Calculated properties

Calculations on neutral silicon on the platinum site (Si_Pt) (5-fold site) in La2Pt3AgSi4 (space group #115) (40-atom cell, from the pure elements) with r2SCAN yield a defect formation energy of 2.06 eV. Calculations on the (110) surface of InGaAsSb (space group #99) (13.4 Å film) with LDA yield a theoretical Eg of 0.00 eV. With HSE12, we obtain for the (100) surface of In4AlN5 (space group #119) (6.9 Å film) (remark: doubtful: it includes the strain energy of another functional's geometry) a surface formation energy of 1.61 J m⁻². Calculations on a sheet of AlGeTe3 (space group P-31m) (1 layer) with r2SCAN yield an E_vac − E_CBM of 3.90 eV.